Computed values

## Sc5In2Sb in I4/mcm
r2SCAN results
states at the Fermi level: 0.73 per eV per atom

## monoclinic ThCF in C2/m, No. 12
r2SCAN results
elastic constant (C44): 63.9 GPa
elastic constant (C55): 41.8 GPa
elastic constant (C66): 61.1 GPa
elastic constant (C15): 22.2 GPa
elastic constant (C25): 17.0 GPa
elastic constant (C35): 13.2 GPa

## NaCrCl4 in C2/c
r²SCAN+U+rVV10 shifted to the HSE06 gap results
refractive index at 589 nm (at 45° from a): 1.83
refractive index at 589 nm (along b): 1.87
refractive index at 589 nm (at 16° from c): 1.90

## monoclinic Na<sub>2</sub>Cl<sub>3</sub>F<sub>6</sub> in C2/c, No. 15
r2SCAN results
calculated least direct gap: 0.15 eV